Calculated properties

| Crystal | Space group | Theory | Theoretical smallest direct gap [eV] |
|---|---|---|---|
| monoclinic CdPb3SSeTe2 | Cm | DFT (LDA) | 0.417 |